Simulation summary

At the r2SCAN+rVV10 level, the (001) surface of SnSb2 (No. 65) shows a surface energy γ of 0.5 J/m2.
At the DFT (r2SCAN) level, the (01-15) surface of Ti2CoRu2IrAl2 (R3m) (no spin) (remark: may be polar) shows a surface energy γ of 3.0 J/m2.
At the DFT (r2SCAN) level, the (010) surface of Na2CoF4 (No. 55) shows a surface energy γ of 0.6 J/m2.
According to DFT (r2SCAN), the (013) surface of RhCuSi (No. 62) has a surface energy γ of 1.5 J/m2.
According to DFT (r2SCAN), the (100) surface of Ca4Nd2Pb2CO (P4/mmm) has a surface energy γ of 0.9 J/m2.
According to DFT (r2SCAN), the (001) surface of SiB4Se4 (I-4) has a surface energy γ of 0.8 J/m2.